Compound, Symmetry, Functional, n(589 nm) for E ⊥ bc, Refractive index n_b at 589 nm, Index of refraction along c at a wavelength of 589 nm
AsHMg2, P2_1/m, r2SCAN shifted to the HSE06 gap, 2.29, 2.65, 2.66